When La3SiN (Pnma) is calculated with DFT-PBEsol, the total magnetic moment per atom is 0.00 Bohr magnetons per atom.

We ran r2SCAN+rVV10 on Bi4Te3Se3 (R3m) and found that its total magnetic moment per atom is 0.00 Bohr magnetons per atom.

We ran DFT-r2SCAN on Ho5S7 (C2/m) (remark: 4f moments left out) and found that its total magnetic moment per atom is 0.00 Bohr magnetons per atom.

We ran r2SCAN+rVV10 on LaBi3Te6 (R3m) and found that its total magnetic moment per atom is 0.00 Bohr magnetons per atom.